First-principles data

| Crystal | Symmetry | System | Theory | Result |
|---|---|---|---|---|
| C1 Nb1 Zr2 | Cmcm, no. 63 | under biaxial strain of +1% in the (010) plane | DFT (r2SCAN) | average DOS within approximately ±0.2 eV of the Fermi level 0.830 states/eV per atom; strain energy E$_{s}$ 2.963 meV atom⁻¹; half-trace of the in-plane stress tensor (compression negative) 2.767 GPa |
| Cr3Si-type V$_{3}$Ni | - | - | hybrid DFT (HSE06) | average DOS within approximately ±0.2 eV of the Fermi level 0.766 states/eV per atom |